{"formula": "Al3Ti", "sg": "No. 139", "case": "Re_Ti", "xc": "PBEsol on r2SCAN geometries", "remark": "not checked against measurements", "dissolution energy of Re with elemental bulk Re and Ti as reference states [eV]": 0.60}
{"formula": "W2N", "sg": "I41/amd", "case": "Mn on W's site", "xc": "PBEsol on r2SCAN geometries", "remark": "not checked against measurements; the host's order may not be its lowest", "dissolution energy of Mn with elemental bulk Mn and W as reference states [eV]": -0.18}
{"formula": "an extra Ni atom in amorphous Al3O3N", "case": "charge +3, Fermi level at mid-gap, mean over cells' lowest sites", "xc": "r2SCAN", "remark": "not checked against measurements; a learned potential made the glass; the glass settled further in some cells", "heat of solution relative to bulk Ni [eV]": 4.18, "E_sol vs. isolated Ni atom [eV]": -0.41}
{"formula": "ZrB2", "sg": "No. 191", "case": "Os_Zr, chemical potentials bounded by the elemental phases or spontaneous vacancy formation, competing compounds not considered", "xc": "r2SCAN", "remark": "not checked against measurements; may not be converged with the cell's size", "dissolution energy of Os from bulk Os (Zr-rich) [eV]": 5.34, "dissolution energy of Os from bulk Os (B-rich) [eV]": 2.14}
{"formula": "IrSi", "sg": "No. 62", "case": "He bound to the Ir vacancy, He coordinated by 6 Si and 4 Ir, vacancy formation energy included, He referenced to He gas and removed Ir to elemental Ir", "xc": "PBEsol on rescaled r2SCAN geometries", "remark": "not checked against measurements", "heat of solution without zero-point correction [eV]": 3.22, "solution energy including r2SCAN zero-point energy [eV]": 3.32}
{"formula": "an extra Mo atom in amorphous CaMgSi2O6", "case": "charge +3, Fermi level at mid-gap, mean over cells' lowest sites", "xc": "PBEsol on r2SCAN geometries", "remark": "not checked against measurements; a learned potential made the glass", "heat of solution relative to bulk Mo [eV]": 1.87, "E_sol vs. isolated Mo atom [eV]": -5.25}
{"formula": "ZrC", "sg": "Fm-3m", "case": "Li on Zr's site, rich limits set by the pure elements or spontaneous vacancies, ignoring other compounds", "xc": "RPBE on r2SCAN geometries", "remark": "not checked against measurements", "dissolution energy of Li from bulk Li (Zr-rich) [eV]": 4.87, "dissolution energy of Li from bulk Li (C-rich) [eV]": 4.00}
{"formula": "Y2Si2O7 in non-crystalline form", "case": "one triplet O2 molecule, energetically preferred site in one glass model, centered 2.59 Å from the nearest atom of the unperturbed network, closest approach O–O at 2.69 Å", "xc": "rev-vdW-DF2 on r2SCAN+rVV10 geometries", "remark": "not checked against measurements; a learned potential made the glass; the search can miss sites where the gas takes an electron or reacts", "energy of solution from the gas phase (negative if energetically favourable) [eV]": 0.16}
{"formula": "GeSe in non-crystalline form", "case": "one H2O molecule, most stable location in one simulation box, center-to-nearest-atom distance in undisturbed glass: 2.83 Å, shortest contact: H···Se 2.36 Å", "xc": "rev-vdW-DF2 on r2SCAN+rVV10 geometries", "remark": "not checked against measurements; a learned potential made the glass", "energy of solution from the gas phase (negative if energetically favourable) [eV]": -0.53}
{"formula": "WSi2", "sg": "No. 139", "case": "Cd_W", "xc": "r2SCAN", "remark": "not checked against measurements; may not be converged with the cell's size", "dissolution energy of Cd with elemental bulk Cd and W as reference states [eV]": 5.07}
{"formula": "AlTiN2", "sg": "No. 141", "case": "Os_Ti, alloy with an ordered atomic arrangement", "xc": "PBEsol on r2SCAN geometries", "remark": "not checked against measurements", "dissolution energy of Os with elemental bulk Os and Ti as reference states [eV]": 4.96}
{"formula": "Zn_i in amorphous HfO2", "case": "in the 0 charge state, mean over the most stable site of each cell", "xc": "r2SCAN", "remark": "not checked against measurements; a learned potential made the glass; charge or spin leaves the guest in some cells; the glass settled further in some cells", "heat of solution relative to bulk Zn [eV]": 1.79, "E_sol vs. isolated Zn atom [eV]": 0.31}
{"formula": "Zr_i in amorphous Ta50N32O18", "case": "largest-void insertion with ionic relaxation, mean of the per-site values", "xc": "RPBE on r2SCAN geometries", "remark": "not checked against measurements; a learned potential made the glass; an estimate, as the glass settled further at some sites", "heat of solution relative to bulk Zr [eV]": -0.84}
{"formula": "palladium interstitial in hydrogenated silicon nitride glass (SiN:H), 20 at.% hydrogen", "case": "in the 0 charge state, mean over the most stable site of each cell", "xc": "DD-PBE0 on r2SCAN geometries", "remark": "not checked against measurements; the glass is a bond-switching model; the guest binds to a flaw of the glass in some cells", "E_sol vs. isolated Pd atom [eV]": -2.00}
{"formula": "HfN", "sg": "Fm-3m", "case": "Ir on N's site, rich limits set by the pure elements or spontaneous vacancies, ignoring other compounds", "xc": "RPBE on r2SCAN geometries", "remark": "not checked against measurements", "dissolution energy of Ir from bulk Ir (Hf-rich) [eV]": 3.19, "dissolution energy of Ir from bulk Ir (N-rich) [eV]": 3.96}
{"formula": "TiC", "sg": "No. 225", "case": "Cl bound to the Ti vacancy, Cl in a Ti vacancy surrounded by 5 Ti and 6 C, C host atoms displaced from ideal sites, vacancy creation included, Cl supplied by HCl decomposition to H2, removed Ti to pure Ti", "xc": "PBEsol on rescaled r2SCAN geometries", "remark": "not checked against measurements", "heat of solution without zero-point correction [eV]": 6.19, "solution energy including r2SCAN zero-point energy [eV]": 6.21}